Computed values

gas-phase abstraction Ru(EtCp)(dmpd) + H → Ru(CH3C(CH2)CHC(CH2)CH2)(EtCp) + H2, dmpd: 2,4-dimethylpentadienyl by PBE0-D3(BJ)//ωB97X-D3(BJ) (remark: the same calculation in ωB97M-V missed its lab check on activation energies) -> activation enthalpy ΔH‡ at 298 K for the doublet pathway from isolated reactants 12.9 kJ/mol